First-principles data

BaSrZn6In (P3m1) / SCAN+rVV10 (remark: doubtful: it includes the strain energy of another functional's geometry) / formation energy from the elements -0.23 eV per atom
GaAl2N3 (Cc) / SevenNet-0 (machine-learned potential) / formation energy from the elements -1.14 eV per atom
Hf3Ti2S5Se5 (Cm), sheet, 1 layer / BEEF-vdW (remark: doubtful: it includes the strain energy of another functional's geometry) / formation energy from the elements -1.31 eV per atom
Sc4Cu4Al4InSn3 (Immm) / HSE06 hybrid DFT / formation energy from the elements -0.38 eV per atom
Mg6SeSTe4 (Cm) / DFT (PBEsol) (remark: doubtful: it relaxed to a cell whose proportions differ from the given one's by over 8%) / formation energy from the elements -0.97 eV per atom
Zn3BiI3 (Pm) / DFT (PBEsol) / formation energy from the elements -0.39 eV per atom
Ni5Ge (Cmme) / DFT (PBEsol) / formation energy from the elements -0.19 eV per atom
LaHfSbO6 (P312) / TM (remark: doubtful: it includes the strain energy of another functional's geometry) / formation energy from the elements -2.86 eV per atom
BeCd3S2Te2 (R3m) / DFT (PBEsol) / formation energy from the elements -0.49 eV per atom
Co10Ni5Pt (Immm) / DFT (PBEsol) / formation energy from the elements 0.00 eV per atom
AgBS2 (R3c) / PET-OMat-S (machine-learned potential) (remark: doubtful: it relaxed to a cell whose proportions differ from the given one's by over 8%) / formation energy from the elements -0.31 eV per atom
In3GaTe3Se (Cm) / LAK (remark: doubtful: it includes the strain energy of another functional's geometry) / formation energy from the elements -0.44 eV per atom